| compound | space group | system | theory | result |
|---|---|---|---|---|
| PtNi2CuAl4 | Pmmm | Fe substituting for Ni (site 2 of 2), 1 in 8 | PBEsol | unit cell dimension a 2.926 Å; lattice parameter b 5.808 Å; c-axis lattice parameter 5.954 Å; average nearest-neighbor distance at the 8-coordinate dopant site 2.465 Å; per-atom volume change ΔV/V0 -0.158 % |
| MgZn6Se7 | R3m | neutral Zn vacancy (site 3 of 6), 42-atom cell, from the pure elements | PET-OMat-S+D3(BJ) (machine-learned potential) | E_f 3.01 eV |